DFT results

Q: What does B3LYP-D4/C-PCM give for the first intermediate in the aqueous cleavage of the Si-O bond of Si(OSiH3)3-OH (a cluster model of SiO2) by NH2OH (by its O) (3 further explicit waters, etchant at 1 mol/L, associative path; at this point: adduct)?
A: The silicon–oxygen separation along the bond to the leaving group is 1.669 Å.

Task: estimate the B3LYP-D4/C-PCM result for the fourth intermediate in the aqueous cleavage of the Si-O bond of Si(OSiH3)F2-OSiH3 (a cluster model of SiO2) by NH2OH (by its O) (3 further explicit waters, etchant at 1 mol/L, associative path; at this point: adduct).
Answer: silicon–oxygen separation along the bond to the leaving group 1.965 Å

Q: What does B3LYP-D4/C-PCM give for the third transition state in the aqueous cleavage of the Si-O bond of Si(NHSiH3)(OSiH3)(OH)-OSiH3 (a cluster model of silicon oxynitride) by water (3 further explicit waters, in pure water, associative path; at this point: H transfer)?
A: The silicon–oxygen separation along the bond to the leaving group is 1.876 Å and the imaginary frequency (absolute value) is 589 1/cm.

Task: estimate the B3LYP-D4/C-PCM result for the third intermediate in the aqueous cleavage of the Si-O bond of SiF2-O in the ring SiF2O(SiH2O)4 (a cluster model of SiO2) by water (3 further explicit waters, in pure water, associative path; at this point: adduct).
Answer: silicon–oxygen separation along the bond to the leaving group 1.884 Å